First-principles data

## Cu at the Σ3 (111)[11̄0] symmetric tilt grain boundary of bcc W, one solute per 0.70 nm² of boundary area
r²SCAN results
remark: this method missed its lab check
E_seg,min (from a bulk W substitutional site, negative if bound): -1.49 eV